Calculations on the (11-20) surface of Ti2Co3Al3 [R3m] (4.1 Å film) with r2SCAN meta-GGA (remark: doubtful) yield a work function of 3.94 eV. Calculations on the (100) face of Y₂Sc₂InN₅ (yttrium scandium indium nitride) [C2/m, no. 12] (19.1-Å-thick slab) with r2SCAN meta-GGA (remark: doubtful: it includes the strain energy of another functional's geometry) yield a γ_surf of 3.28 J/m^2. Calculations on Cs₄NaLiCo₂F₁₂ [R3m, no. 160] with DFT (PBEsol) yield a theoretical density of 4.656 g/cc, an average nearest-neighbour interatomic distance of 2.184 angstrom, a lattice parameter a of 6.155 angstrom, a c-axis length of 29.59 angstrom, an average distance from Na to its 6 nearest neighbors of 2.289 angstrom and an average distance from Li to its 6 nearest neighbors of 2.155 angstrom. With DFT (PBE), we obtain for the (010) face of FeCoB (iron cobalt boride) [Ima2, no. 46] (10.0-Å-thick slab) (remark: doubtful: it includes the strain energy of another functional's geometry) a γ_surf of 3.37 J/m^2. With r2SCAN meta-GGA, we obtain for BaZnAsF [P4/nmm, no. 129] a calculated largest gap near E_F of 0.589 eV and a calculated energy gap between occupied and unoccupied states of 0.589 eV. Calculations on intermetallic Mn₂Al₅ [P4/mbm, no. 127] with MS2 yield a DOS near E_F (about ±0.4 eV) of 0.383 states/eV per atom, an electron spin polarization in an energy window around E_F of -16.94 % and a highest spin magnetic moment among all atomic sites of 2.301 Bohr magnetons. Calculations on an ultrathin sheet of MgSnI₅Br with HSE06 hybrid DFT yield a calculated bandgap energy of 1.83 eV. Calculations on the (101̄0) face of h-BN-type MgO (18.1-Å-thick slab) with DFT-LDA (remark: doubtful: it includes the strain energy of another functional's geometry) yield a γ_surf of 1.35 J/m^2. In the lab, MgO (Fm-3m) shows a mean surface energy of 1 J/m² (298 K, in vacuum or inert gas). With DFT (PBEsol), we obtain for the (100) face of RuPdNiSi₆ (ruthenium palladium nickel silicide) [I4mm, no. 107] (3.9-Å-thick slab) a DOS near E_F (about ±0.2 eV) of 0.524 states/eV per atom. Calculations on HfTiO₄ (hafnium titanium oxide) [P2/c, no. 13] with DFT (PBE) yield a lattice parameter a of 5.510 angstrom, a b lattice parameter of 5.522 angstrom, a c-axis length of 5.810 angstrom, a theoretical density of 6.180 g/cc, an average nearest-neighbour interatomic distance of 1.962 angstrom and an interaxial angle β in the conventional cell of 118.1 °. Experiment gives HfTiO4 (Pbcn) a density of 7.21 g/cm³. With DFT-LDA, we obtain for intermetallic BaCaAl₂Ga₆ [C222, no. 21] (remark: doubtful: it includes the strain energy of another functional's geometry) a ΔE_f of -0.38 eV per atom. Calculations on Na₂HgSI [P4/mmm, no. 123] with DFT (PBEsol) (remark: doubtful) yield a DOS near E_F (about ±0.4 eV) of 0.068 states/eV per atom. Calculations on an ultrathin sheet of SnPtS₂Se₂ [Pm, no. 6] (3-layer slab) with HSE06@PBE yield a calculated smallest direct gap of 1.500 eV. With PW91+SOC, we obtain for an ultrathin sheet of Mo₃WSe₂Te₆ (remark: doubtful: it includes the strain energy of another functional's geometry) a mixing energy relative to isostructural W₂SeTe₃ and Mo₂SeTe₃ sheets of 0.452 meV per atom. With DFT (PBE), we obtain for PdNiSi₂ (palladium nickel silicide) [P2₁/m, no. 11] a volume of 13.7 A^3/atom. With PET-OMAD-S (machine-learned potential), we obtain for the (010) face of In₂Ga₂As₃Sb [Cm, no. 8] (4.2-Å-thick slab) a γ_surf of 0.44 J/m^2. Calculations on the (11-20) surface of Zr2InC MAX phase [P63/mmc] (8.3 Å film) with DFT-LDA yield a work function of 3.39 eV. Calculations on the (110) face of WMoGeSi₃ [P4mm, no. 99] (6.9-Å-thick slab) with DFT (PBE) yield a calculated bandgap energy of 0.00 eV. Calculations on the (001) surface of Zr2AlN3 [I4/mmm] (20.0 Å film) with revPBE yield a work function of 0.64 eV. With r2SCAN+D3(BJ), we obtain for CsKAgBiBr₆ [F4̄3m, no. 216] a calculated bandgap energy of 1.51 eV. Calculations on Nb5CrGa2 [P-4m2] with PET-OMat-S (machine-learned potential) yield a volume of 16.7 A^3/atom. With r2SCAN+D3(BJ), we obtain for a neutral Se vacancy (V_Se) (next to 1 Ga and 3 Li) in LiGaSe₂ (lithium gallium selenide) [R3m, no. 160] (28-atom simulation cell, with respect to the elemental phases) (remark: doubtful: it includes the strain energy of another functional's geometry) an E_f of 1.52 eV. With RPBE, we obtain for a neutral S vacancy (V_S) in a sheet of HfSTe (36 atoms per supercell) (remark: doubtful) a work function of 4.59 eV. Calculations on Si2CO2 [I-4m2] with PBE+D3(BJ) yield a calculated bandgap energy of 2.69 eV.